Calculated properties

compound  symmetry  system  theory  calculated band gap [eV]
C2H3CuClN  P21/m  at the lattice parameters of C2H3AuClN  optB86b-vdW  3.2